When GeO₆Si₂ (space group C222, #21) (biaxially strained by +1.6% in the (001) plane) is calculated with DFT (LDA), the calculated minimum direct band gap is 4.560 eV. When rock-salt YBi (space group Fm-3m) is calculated with DFT (LDA), the volume per atom is 29 A^3/atom. When InGaSSe (space group R3m) is calculated with r²SCAN+D3(BJ), the reciprocal of the direction-averaged inverse hole effective mass is 0.332 m_0. We ran PET-OMat-S (machine-learned potential) on BaHfH6 (space group R-3m) and found that its volume per atom is 9 A^3/atom. When HfPSbTi (space group P3m1, #156) (25% unlike-species pairs, P3m1 ordering) is calculated with SevenNet-l3i5 (machine-learned potential), the bulk modulus is 117 GPa. When ordered Ge₁.₅Si₁.₅N₄ (space group P6̄, #174) (-1% [0001] uniaxial strain) is calculated with DFT (PBE), the a-axis lattice constant is 7.931 Å, the c-axis length is 2.996 Å, the density is 4.215 g cm⁻³, the nearest-neighbor distance averaged over all atoms is 1.778 Å, the shortest Ge–X distance (X in the first shell) is 1.838 Å and the longest Ge bond length in the first coordination shell is 1.877 Å. We ran rev-vdW-DF2 on Ta3VC4 (space group Pm-3m) (on the lattice of Hf3VC4) (remark: doubtful) and found that its largest atomic spin magnetic moment is 0.328 μB. When ordered Si₀.₅Ge₀.₅O₂ (space group P2₁/c, #14) (biaxially strained by +1.5% in the (001) plane) is calculated with PET-OMat-S (machine-learned potential), the volume per atom is 9 A^3/atom. We ran PET-MAD-S 1.6 (machine-learned potential) on AuH₃Hg (space group Pm3̄m, #221) and found that its lowest zone-center optical phonon frequency (negative if imaginary) is -243.8 1/cm. When tetragonal lead titanium oxide (space group P4mm, #99) is calculated with GW (G0W0@PBE), the calculated VBM–CBM gap is 3.5 eV. We ran DFT (LDA) on Hf₃Mg₃Tl₂ (space group Amm2, #38) and found that its density of electronic states g(E) within roughly 0.2 eV on either side of the Fermi level is 0.625 states/eV per atom. When HfZr6RuN8 (space group P2/m) is calculated with DFT (r2SCAN), the volume per atom is 12 A^3/atom. When AuCsF₂ (space group R3̄m, #166) is calculated with PBE+D3(BJ), the conduction-band effective mass is 0.52 m_0. When LuMgO₄Sc (space group I4mm, #107) is calculated with DFT (PBEsol), the reciprocal of the direction-averaged inverse hole effective mass is 1.176 m_0. When Al₃As₃GaSb (space group Cm, #8) is calculated with DFT (LDA), the volume per atom is 24 A^3/atom. When ordered AlAs₀.₅Sb₀.₅ (space group P4̄m2, #115) (-1% [110] uniaxial strain) is calculated with DFT (PBEsol), the lowest zone-center optical phonon frequency (negative if imaginary) is 73.27 1/cm.